Computed values

Formula & Symmetry & Method & Remark & Hole mass (harmonic mean over directions) [m_e] \\
\hline
SnZnO$_{2}$ & P4mm, #99 & PBE+D3(BJ) & doubtful & 1.109 \\